First-principles data

When a Si substitutional on C (site 6 of 7) in tantalum niobium vanadium carbide Ta4Nb2VC7 (R3m) (doped with 14.3% silicon) is calculated with GAM, the density of states within about 0.4 eV of the Fermi level is 0.471 states/eV per atom.